With rev-vdW-DF2, we obtain for substitutional silver on the iridium site (AgIr) in Ir₂ZnAl (space group P4/mmm) (1 of 16 replaced) (remark: doubtful: it includes the strain energy of another functional's geometry) a substitutional energy of 0.98 eV.
With GGA-PBEsol, we obtain for substitutional carbon on the selenium site (CSe) in Y₅NiSe₄ (space group I4/m) (1 of 12 replaced) a substitutional energy of 3.25 eV.
Calculations on C substituting for N in eta-Ti3N2 (space group R-3m) (1 in 14) with HSE (remark: doubtful: it includes the strain energy of another functional's geometry) yield a substitutional energy of 1.56 eV.
Calculations on Ti substituting for Nb (site 1 of 3) in Nb5WC2N4 (space group Imm2) (1 in 10) with PET-MAD-S 1.6 (machine-learned potential) yield a substitutional energy of -0.87 eV.
Calculations on substitutional scandium on the calcium site (ScCa) in CaAl₂O₄ (monocalcium aluminate) (space group P2₁/m) (1 of 4 replaced) with HSE (remark: doubtful: it includes the strain energy of another functional's geometry) yield a substitutional energy of 1.28 eV.
With LDA, we obtain for Fe substituting for Mo (next to 6 Mo, 4 Nb and 4 Ti) in Ti2NbMo3 (space group C2) (1 in 12) (remark: doubtful: it includes the strain energy of another functional's geometry) a substitutional energy of 0.15 eV.
With GGA-PBEsol, we obtain for substitutional sulfur on the oxygen site (SO) (2-fold site) in CaGa₂As₂O₇ (space group R32) (1 of 21 replaced) a substitutional energy of 2.38 eV.
With HSE, we obtain for substitutional beryllium on the tin site (BeSn) in D019 Ni₃Sn (1 of 6 replaced) a substitutional energy of 1.00 eV.
Calculations on substitutional gallium on the germanium site (GaGe) (next to 5 Ni and 4 Pt) in PtNi₃Ge₂ (space group P4mm) (1 of 8 replaced) with GAM (remark: doubtful: it includes the strain energy of another functional's geometry) yield a substitutional energy of -0.42 eV.
With r²SCAN, we obtain for substitutional antimony on the magnesium site (SbMg) in güggenite (MgCu₂O₃) (1 of 8 replaced) (remark: doubtful: two programs disagree under PBEsol) a substitutional energy of 3.85 eV.
With OFR2, we obtain for substitutional lutetium on the titanium site (LuTi) in tetragonal STO (space group I4/mcm) (1 of 8 replaced) (remark: doubtful: it includes the strain energy of another functional's geometry) a substitutional energy of 2.53 eV.
With r²SCAN, we obtain for substitutional phosphorus on the selenium site (PSe) in KBiSeTe (space group R3m) (1 of 7 replaced) a substitutional energy of 2.44 eV.
Calculations on substitutional germanium on the aluminum site (GeAl) (site 2 of 3) in ScGa₃Al₃N₇ (space group Cm) (1 of 9 replaced) with r²SCAN yield a substitutional energy of 4.39 eV.
With GGA-PBEsol, we obtain for Ti substituting for Mo in NbMoAlC (space group P63mc) (1 in 8) a substitutional energy of -1.45 eV.
With LDA, we obtain for O substituting for N (site 5 of 5) in In4Al2N5P (space group P3m1) (1 in 15) (remark: doubtful: it includes the strain energy of another functional's geometry) a substitutional energy of -2.01 eV.
With PBEsol+D3, we obtain for substitutional gallium on the aluminum site (GaAl) in In₂AlN₃ (space group P6₃mc) (1 of 8 replaced) (remark: doubtful: it includes the strain energy of another functional's geometry) a substitutional energy of 1.54 eV.
With AM05, we obtain for substitutional tungsten on the titanium site (WTi) (8-fold site) in Ti₅Ge₃ (space group P6₃/mcm) (1 of 20 replaced) (remark: doubtful: it includes the strain energy of another functional's geometry) a substitutional energy of 1.09 eV.
With SOGGA, we obtain for substitutional zinc on the gold site (ZnAu) in LaAuO (space group P4/nmm) (1 of 16 replaced) (remark: doubtful: it includes the strain energy of another functional's geometry) a substitutional energy of 0.21 eV.
Calculations on substitutional antimony on the selenium site (SbSe) (site 1 of 2) in Sn₃S₄Se₂ (space group P3m1) (1 of 14 replaced) with r2SCAN+D3(BJ) yield a substitutional energy of 2.17 eV.
With r2SCAN+rVV10, we obtain for substitutional indium on the silicon site (InSi) (site 3 of 4) in HfSi₂C₃ (space group P3m1) (1 of 16 replaced) a substitutional energy of 3.34 eV.
Calculations on substitutional indium on the tin site (InSn) in antiperovskite Y₃SnC (1 of 8 replaced) with LDA (remark: doubtful: it includes the strain energy of another functional's geometry) yield a substitutional energy of 0.47 eV.
Calculations on substitutional antimony on the arsenic site (SbAs) (8-fold site) in Nb₄Rh₅As₅ (space group I4̄) (1 of 15 replaced) with PET-MAD-S 1.6+D3(BJ) (machine-learned potential) yield a substitutional energy of 0.14 eV.
Calculations on Au substituting for Pt in Ti3Pt (space group Pm-3n) (1 in 8) with PET-OMat-S (machine-learned potential) yield a substitutional energy of 1.24 eV.
Calculations on Ta substituting for Sc (12-fold site) in Sc6MoAs2 (space group P-62m) (1 in 18) with SevenNet-l3i5 (machine-learned potential) yield a substitutional energy of 0.40 eV.
Calculations on Ce substituting for La in SrLaIr (space group P3m1) (1 in 9) with GGA-PBEsol yield a substitutional energy of 0.26 eV.
With optB88-vdW, we obtain for substitutional chlorine on the iodine site (ClI) in LaFBrI (space group R3m) (1 of 7 replaced) (remark: doubtful: it includes the strain energy of another functional's geometry) a substitutional energy of -0.73 eV.
With LDA, we obtain for substitutional gallium on the zinc site (GaZn) in Mg₃Cd₂ZnS₆ (space group P3m1) (1 of 4 replaced) (remark: doubtful: it includes the strain energy of another functional's geometry) a substitutional energy of 1.14 eV.
Calculations on substitutional rhodium on the silicon site (RhSi) in A15 trimolybdenum silicide (space group Pm3̄n) (1 of 8 replaced) with r2SCAN+D3(BJ) yield a substitutional energy of 1.41 eV.
Calculations on substitutional tungsten on the molybdenum site (WMo) in MoPd₆Al (space group P4/mmm) (1 of 4 replaced) with r2SCAN+rVV10 yield a substitutional energy of 0.02 eV.
Calculations on substitutional zirconium on the calcium site (ZrCa) in CaRuNiSi₂ (space group I4̄m2) (1 of 5 replaced) with HSE yield a substitutional energy of -0.43 eV.
Calculations on substitutional chlorine on the oxygen site (ClO) in Y₃ScO (space group R3̄m) (1 of 7 replaced) with r²SCAN (remark: doubtful) yield a substitutional energy of 3.03 eV.
With GGA-PBEsol, we obtain for Hg substituting for Al (next to 5 Al and 6 Cu) in η2-AlCu (space group C2/m) (1 in 15) a substitutional energy of 0.64 eV.